Simulation summary

PBE0-D3(BJ) on r2SCAN+rVV10 geometries gives the reaction Si-C + NH3 → Si-NH2 + H-C of one molecule with one Si-C bond in organosilicate glass (SiCOH) with CH2 as a quarter of its bridges (modelled as Si32C16O48H32) (at one 1.88 Å bond picked for a low transition state, with the attacked Si bonded to 1 O and 3 C, and the leaving C to 2 H and 2 Si at angles of 103°, 112° and 120° to the bond) (remark: the glass is a bond-switching model) a calculated band gap at Γ of the host cell before the molecule is added of 7.13 eV, a calculated Eg(Γ) of the cell in the reactant complex of 6.01 eV, a calculated zone-centre energy gap of the cell at the reaction's saddle point of 4.62 eV and a calculated band gap Eg of the simulation cell (Γ point, product) of 6.66 eV.
PBE0-D3(BJ) on r2SCAN+rVV10 geometries gives the reaction In-O + HF → In-F + H-O of one molecule with one In-O bond in a-In2O3 (attack at the In of one InO7 unit, on a typical 2.3 Å bond whose leaving O is shared by 4 In at 99°, 107° and 121° to it) (remark: a learned potential made the glass; the molecule falls apart with no barrier) a calculated band gap Eg of the simulation cell (Γ point, product) of 3.01 eV.
r2SCAN+rVV10 predicts that the reaction Si-O + HF → Si-F + H-O of one molecule with one Si-O bond in carbon-doped oxide (SiCOH) with two CH3 for every three Si (amorphous Si27C18O45H54 model) (single typical site: bond length 1.61 Å, Si under attack with 4 O neighbors, departing O with 2 Si neighbors and a bond angle of 145°) (remark: the glass is a bond-switching model) has a calculated band gap at Γ of the host cell before the molecule is added of 6.12 eV, a calculated Eg(Γ) of the cell in the reactant complex of 6.13 eV and a calculated band gap Eg of the simulation cell (Γ point, product) of 6.08 eV.
PBE0-D3(BJ) on r2SCAN+rVV10 geometries predicts that the reaction Hf-N + H2O → Hf-OH + H-N of one molecule with one Hf-N bond in a-Hf2Si2O5N2 (at one 2.01 Å Hf–N bond selected for a low transition-state energy, attacked Hf coordinated by 3 O and 2 N, leaving N by 4 Hf at 96°, 103° and 151° to that bond) (remark: a learned potential made the glass) has a calculated band gap at Γ of the host cell before the molecule is added of 4.85 eV and a calculated Eg(Γ) of the cell in the reactant complex of 4.80 eV.